Calculated properties

compound  space group  system  method  remark  result
PtTaNbS4Se2  Cm  -  r2SCAN+rVV10  -  density of states within about 0.4 eV of the Fermi energy 0.148 states/eV per atom
BaIr  P63/mmc  neutral barium-site vacancy, 32 atoms per supercell  r2SCAN  doubtful  density of states within about 0.4 eV of the Fermi energy 0.603 states/eV per atom
GeSi6C  Amm2  neutral Si vacancy (next to 1 C), 64-atom cell  mBEEF  -  density of states within about 0.4 eV of the Fermi energy 0.113 states/eV per atom
WMo3P6As2  Cm  -  GAM  -  density of states within about 0.4 eV of the Fermi energy 0.192 states/eV per atom
V2GaC MAX phase  -  vanadium-site chromium, sublattice concentration 1/16  r2SCAN+rVV10  -  density of states within about 0.4 eV of the Fermi energy 0.568 states/eV per atom
RbO8  P4/mmm  neutral interstitial lithium atom, 36 atoms per supercell  r2SCAN  -  density of states within about 0.4 eV of the Fermi energy 0.472 states/eV per atom
AgCuAu2Sn2  C2/m  silver-site cadmium, sublattice concentration 1/6  PBEsol  -  density of states within about 0.4 eV of the Fermi energy 0.318 states/eV per atom
Mg3Sc6O  R-3m  neutral scandium-site vacancy (site 2 of 2), 40 atoms per supercell  v2-sregTM  -  density of states within about 0.4 eV of the Fermi energy 1.242 states/eV per atom
Ti5Ge3N  P63/mcm  -  vdW-DF3-opt1  -  density of states within about 0.4 eV of the Fermi energy 0.585 states/eV per atom
Sc3GaO  Pm-3m  oxygen-site fluorine, sublattice concentration 1/7  PBEsol  -  density of states within about 0.4 eV of the Fermi energy 0.683 states/eV per atom
Sc5GeSe5  C2/m  -  HSE06  -  density of states within about 0.4 eV of the Fermi energy 0.199 states/eV per atom
Nb2WAlC2  P63mc  -  OFR2  -  density of states within about 0.4 eV of the Fermi energy 0.403 states/eV per atom
V4GaGe  P4/mmm  germanium-site tin, sublattice concentration 1/4  r2SCAN+SOC  -  density of states within about 0.4 eV of the Fermi energy 0.713 states/eV per atom
La4SbSe3  I4/mmm  antimony-site tin, sublattice concentration 1/5  PBEsol  -  density of states within about 0.4 eV of the Fermi energy 0.548 states/eV per atom
Au7Sb3  C2/m  antimony-site bismuth (10-fold site), 8.33% Bi doping  PBEsol  -  density of states within about 0.4 eV of the Fermi energy 0.369 states/eV per atom
GaAlAs2  Cm  -  HSE06  -  density of states within about 0.4 eV of the Fermi energy 0.303 states/eV per atom
YPd4Al3  R-3m  neutral Pd-on-Y antisite, 32-atom cell  r2SCAN  -  density of states within about 0.4 eV of the Fermi energy 0.367 states/eV per atom
Ta2W5MoN8  P1  nitrogen-site carbon (site 8 of 8), sublattice concentration 1/16  r2SCAN  doubtful: the cells may differ in a second way, such as a distortion that only some of them made, so their differences needn't come from the stated change  density of states within about 0.4 eV of the Fermi energy 0.405 states/eV per atom
Co3Cu2  Cm  neutral interstitial nitrogen atom, 30 atoms per supercell  HSE06  doubtful: the run may have ended in a false, metastable or unconverged electronic or spin state  density of states within about 0.4 eV of the Fermi energy 0.255 states/eV per atom; degree of spin polarisation around EF -24.54 %; total spin magnetic moment of the cell 34.92 Bohr magnetons; maximum local spin moment 2.191 Bohr magnetons
Au2Zn2Al  P2/c  neutral zinc-site vacancy (12-fold site), 30 atoms per supercell  BEEF-vdW  -  density of states within about 0.4 eV of the Fermi energy 0.330 states/eV per atom
Ti5Nb3CN7  Cm  -  TM  -  density of states within about 0.4 eV of the Fermi energy 0.410 states/eV per atom
U2Co2In  P4/mbm  indium-site zinc, 25% Zn doping  PBEsol  -  density of states within about 0.4 eV of the Fermi energy 1.868 states/eV per atom
NbMoWPt2Si6  Cm  -  optB88-vdW  -  density of states within about 0.4 eV of the Fermi energy 0.475 states/eV per atom
Mg2Sc2Pd3Pt9  I4/mmm  -  PBEsol  -  density of states within about 0.4 eV of the Fermi energy 0.773 states/eV per atom; excess enthalpy over a mechanical mixture of P4/mmm MgScPd6 and P4/mmm MgScPt6 -2.305 meV atom⁻¹